film of LaPd3(100) on Zr3Te(100) / r2SCAN+rVV10 / interface separation energy 3.55 J m-2 / minimum interfacial distance 2.64 angstrom / contact potential difference Φ(LaPd3) − Φ(Zr3Te) 1.64 eV
film of ZnIn2Se4(001) on cubic SrZrO3(100), coincidence cell 2 / r2SCAN+rVV10 / interface separation energy 1.19 J m-2 / minimum interfacial distance 2.16 angstrom / interface dipole 2.19 eV